formula; functional; bulk modulus B [GPa]
cubic perovskite sodium antimonate; LDA; 170